Calculated properties

Zr2HIBr5 [Amm2, No. 38], wavelength: 633, thickness: 10; DFT (r2SCAN); colour coordinate b* -6; C* 6; solar absorptance of a flat surface 79 %; light transmittance τ_v of a layer of thickness 10 nm under daylight illumination 93 %; spectral width of the hyperbolic region 1.03 eV; reflectivity difference ΔR between polarisations at λ = 633 nm 9 points
MgCuAl [F-43m, No. 216], wavelength: 250, thickness: 10; DFT (PBEsol); colour coordinate b* -11; C* 42; solar absorptance of a flat surface 20 %; VLT of a 10 nm film 56 %; spectral width of the hyperbolic region 0.00 eV
RbZr3C2O2 [P63/mmc], wavelength: 633, thickness: 10; DFT (PBEsol); colour coordinate b* 4; C* 15; solar absorptance of a flat surface 60 %; light transmittance τ_v of a layer of thickness 10 nm under daylight illumination 58 %; spectral width of the hyperbolic region 0.92 eV; reflectivity difference ΔR between polarisations at λ = 633 nm 14 points
ordered NbSe0.5S1.5 [P-3m1, No. 164], wavelength: 633, thickness: 200; DFT (PBEsol); colour coordinate b* 9; C* 12; solar absorptance of a flat surface 55 %; light transmittance τ_v of a layer of thickness 200 nm under daylight illumination 0.0 %; spectral width of the hyperbolic region 0.00 eV; reflectivity difference ΔR between polarisations at λ = 633 nm 24 points
ThPtP [P-6m2, No. 187], wavelength: 633, thickness: 10; DFT (PBEsol); colour coordinate b* 7; C* 8; solar absorptance of a flat surface 51 %; light transmittance τ_v of a layer of thickness 10 nm under daylight illumination 25 %; spectral width of the hyperbolic region 0.38 eV; reflectivity difference ΔR between polarisations at λ = 633 nm 12 points
Mg2TiPd3 [P-3m1, No. 164], wavelength: 633, thickness: 10; DFT (PBEsol); colour coordinate b* 11; C* 11; solar absorptance of a flat surface 38 %; light transmittance τ_v of a layer of thickness 10 nm under daylight illumination 32 %; spectral width of the hyperbolic region 0.00 eV; reflectivity difference ΔR between polarisations at λ = 633 nm 1 points
WOCl2 [C2/m, No. 12], wavelength: 760, thickness: 10; r2SCAN+rVV10; colour coordinate b* 25; C* 26; solar absorptance of a flat surface 59 %; light transmittance τ_v of a layer of thickness 10 nm under daylight illumination 96 %; spectral width of the hyperbolic region 1.26 eV; reflectivity difference ΔR between polarisations at λ = 760 nm 78 points
ScTiC2 [R-3m, No. 166], wavelength: 633, thickness: 10; DFT (PBEsol); colour coordinate b* 5; C* 5; solar absorptance of a flat surface 38 %; light transmittance τ_v of a layer of thickness 10 nm under daylight illumination 36 %; spectral width of the hyperbolic region 0.00 eV; reflectivity difference ΔR between polarisations at λ = 633 nm 1 points
CaTl2Pb [P4/mmm], wavelength: 532, thickness: 10; DFT (PBEsol); colour coordinate b* 4; C* 4; solar absorptance of a flat surface 19 %; light transmittance τ_v of a layer of thickness 10 nm under daylight illumination 28 %; spectral width of the hyperbolic region 0.00 eV; reflectivity difference ΔR between polarisations at λ = 532 nm 4 points
LiInI [Cmcm, No. 63], wavelength: 610, thickness: 10; r2SCAN+rVV10; colour coordinate b* 1; C* 7; solar absorptance of a flat surface 40 %; light transmittance τ_v of a layer of thickness 10 nm under daylight illumination 65 %; spectral width of the hyperbolic region 1.64 eV; reflectivity difference ΔR between polarisations at λ = 610 nm 32 points
Hf2Zr2CN3 [R-3m, No. 166], wavelength: 800, thickness: 10; DFT (PBEsol); colour coordinate b* 43; C* 43; solar absorptance of a flat surface 26 %; light transmittance τ_v of a layer of thickness 10 nm under daylight illumination 69 %; spectral width of the hyperbolic region 0.00 eV; reflectivity difference ΔR between polarisations at λ = 800 nm 3 points
YCBr [C2/m, No. 12], wavelength: 633, thickness: 10; DFT (PBE); colour coordinate b* 5; C* 16; solar absorptance of a flat surface 57 %; light transmittance τ_v of a layer of thickness 10 nm under daylight illumination 90 %; spectral width of the hyperbolic region 1.87 eV; reflectivity difference ΔR between polarisations at λ = 633 nm 74 points
SrCd2In [I4/mcm, No. 140], wavelength: 532, thickness: 10; DFT (r2SCAN); colour coordinate b* 2; C* 2; solar absorptance of a flat surface 22 %; light transmittance τ_v of a layer of thickness 10 nm under daylight illumination 33 %; spectral width of the hyperbolic region 0.00 eV; reflectivity difference ΔR between polarisations at λ = 532 nm 9 points
LiNiGe2 [Pbam], wavelength: 800, thickness: 10; DFT (r2SCAN); colour coordinate b* 3; C* 4; solar absorptance of a flat surface 36 %; light transmittance τ_v of a layer of thickness 10 nm under daylight illumination 21 %; spectral width of the hyperbolic region 0.00 eV; reflectivity difference ΔR between polarisations at λ = 800 nm 2 points
MgPtSn [R-3m, No. 166], wavelength: 633, thickness: 10; DFT (r2SCAN); colour coordinate b* 16; C* 18; solar absorptance of a flat surface 31 %; light transmittance τ_v of a layer of thickness 10 nm under daylight illumination 44 %; spectral width of the hyperbolic region 0.00 eV; reflectivity difference ΔR between polarisations at λ = 633 nm 12 points
NaBiNb2S4 [R-3m, No. 166], wavelength: 633, thickness: 10; DFT (r2SCAN); colour coordinate b* -1; C* 5; solar absorptance of a flat surface 57 %; light transmittance τ_v of a layer of thickness 10 nm under daylight illumination 39 %; spectral width of the hyperbolic region 0.71 eV; reflectivity difference ΔR between polarisations at λ = 633 nm 21 points